Calculated properties

InAl3P4 [P-43m], Pt on Al's site, an ordered alloy; hybrid DFT (HSE06); nearest-neighbour Pt–P distance, charge state +1: 2.34 Å; Pt dopant offset from the lattice site at q = +1: 0.06 Å; nearest-neighbour Pt–P distance, charge state 0: 2.34 Å; Pt dopant offset from the lattice site at q = 0: 0.11 Å; nearest-neighbour Pt–P distance, charge state -1: 2.35 Å; Pt dopant offset from the lattice site at q = -1: 0.01 Å
zinc-blende AlP, Pt replacing Al; DFT (r2SCAN) (remark: this charge state isn't settled); nearest-neighbour Pt–P distance, charge state +1: 2.32 Å; Pt dopant offset from the lattice site at q = +1: 0.18 Å; nearest-neighbour Pt–P distance, charge state 0: 2.35 Å; Pt dopant offset from the lattice site at q = 0: 0.14 Å; nearest-neighbour Pt–P distance, charge state -1: 2.34 Å; Pt dopant offset from the lattice site at q = -1: 0.17 Å